compound & symmetry & system & method & remark & result \\
\hline
fluorinated (10$\bar{1}$0) facet of wurtzite-phase ZnO carrying 11.9 F per square nanometre & - & ligand transfer F* + Al(CH3)3 → CH3* + AlF(CH3)2, which hands CH3 to a top Zn atom (originally bonded to 4 F and 1 O; already with 1 CH3 in place of as many F; already 4.5 Å from its original site), in-plane supercell area: 1.34 nm2 & r²SCAN+rVV10 & the surface is metastable, as it has a lower form & length of the C–Zn bond formed in the reaction, in the product geometry 2.12 Å \\
a-Si$_{3}$N$_{4}$ with an areal density of 4.3 per nm² for NH$_{2}$ and 4.3 per nm² for NH & - & tricarbonyl(cycloheptatriene)molybdenum adsorbed on a full inhibitor layer of butanal (bound by butanal → C4H8O*; 0.9 per nm²), at a gas pressure of 10 Pa, in a 1.16 nm² simulation cell & transition-state theory on ωB97M-V//r²SCAN+rVV10 & not checked against measurements; one patch of a glass that a learned potential made; the slab has a lower form; with estimated vibrations & log10 of the equilibrium fractional coverage by the intact molecule at 250 °C, ignoring reactions -5.5 \\
amorphous In-Zn oxide (In:Zn = 1:2) & - & Zn atom (bonded to 4 O at 1.96 to 1.99 Å) (the lower in coupling of 2 such), defect-free, quenched sample 1 & HSE06 on r²SCAN geometries & such values missed their lab check; a learned potential made the glass; the sign means little, as η is near 1 & electric quadrupole interaction constant C_Q(⁶⁷Zn) -13.5 MHz \\
dissociation of adsorbed CH$_{2}$N into adsorbed CH$_{2}$ and N on the Al/Rh-terminated RhAl(110) surface & - & - & RPBE//rev-vdW-DF2 & - & activation energy (E$_{a}$) relative to the adsorbed reactant state 2.20 eV \\
gaseous Nb(O)Et3 & - & - & PBE0-D3(BJ) & - & Nb-O bond length (central atom to ligand) 1.687 Å; Nb-C bond length (central atom to ligand) 2.157 Å; central Nb atomic charge from intrinsic atomic orbitals 1.47 e; Bader charge of the central Nb atom 2.26 e \\
GaN (wurtzite), Lu content 50% of cation sites & - & zero stress, single Ga$_{24}$Lu$_{24}$N$_{48}$ SQS, monodomain state & LDA & the same calculation in r2SCAN+rVV10 missed its lab check & piezoelectric charge constant d33 37.3 pm/V; piezoelectric charge constant d31 -14.3 pm/V; piezoelectric charge constant d15 -3.0 pm/V; clamped-film piezoelectric coefficient d33,f along c 15.09 pm/V \\
amorphous SiO2 with 4.1 OH per nm² & - & reaction O-H* + AlMe3 → O-AlMe2* + CH4 (AlMe3 = trimethylaluminium) at a full inhibitor layer of acetic acid (bound by AcOH + OH* → C2H3O2* + H2O; 3.4 per nm²), 1.45 nm² cell, gas at 10 Pa & transition-state theory on HSE06-D3(BJ)//r²SCAN+rVV10 & not checked against measurements; one patch of a glass that a learned potential made; the slab has a lower form; with estimated vibrations & log10 of the net rate per site in s⁻¹ at 150 °C, ignoring competing reactions -1.0; log10 of the net rate per site in s⁻¹ at 250 °C, ignoring competing reactions -1.1; log10 of the net rate per site in s⁻¹ at 350 °C, ignoring competing reactions -1.1 \\
ZnS & F-43m & coherent twin boundary on (111), a rotation twin, with 10×10²⁰ free electrons per cm³ & r²SCAN & - & expansion normal to the fault plane 0.012 Å \\
baddeleyite (zirconium(IV) oxide) & - & C atom occupying an O lattice site, charge +3, spin 1/2, on the O site with 3 Zr at a mean 2.09 Å, about C1 symmetry, nucleus: Zr with 7 O at 2.09 to 2.23 Å, 2.92 Å from the atom with the most spin & r²SCAN on HSE06 geometries & the isotropic part lacks core polarization; in a test radical the isotropic part was over 25% off the all-electron value & axial hyperfine parameter b of ⁹¹Zr (defined by A∥ = a + 2b) -1.71 MHz \\
Re⁺ + S⁻ ion-pair channel in gas-phase electron–ReS collisions & - & - & PBE0-D3(BJ)//ωB97X-D3(BJ) & not checked against measurements; a ground state's spin is unsure & 0 K thermochemical threshold energy 9.55 eV \\
intact Zn–O bond near the amorphous HfO$_{2}$/amorphous InGaZnO$_{4}$ interface & - & 0.4 Å into the amorphous HfO2 from interface 1, total charge 0, reaction: Zn-O + H2 → Zn-H + H-O & HISS & one path at one site in one model; the reactants have a lower arrangement; not checked against measurements & E$_{a}$,fwd 0.90 eV \\
one Sb atom on suspended single-layer 1T-PtSe$_{2}$ with a closest-spaced pair of V_Se, one per face & - & - & RPBE on r²SCAN+rVV10 geometries & not checked against measurements; leaving the opening costs more & activation energy for penetration of the sheet from the site where it lands 1.59 eV \\